Simulation summary

- Al2As3In [P3m1, #156], substitutional Zn impurity at the Al site (site 2 of 2), 1 of 8 replaced: PET-OMat-S (machine-learned potential) energy of substitution 0.79 eV